Computed values

| formula | space group | functional | quadrupole coupling size (Ir) [MHz] | highest NQR line (Ir) [MHz] |
|---|---|---|---|---|
| BaIrPdIn2 | P4/nmm | r²SCAN | 198 | 98.8 |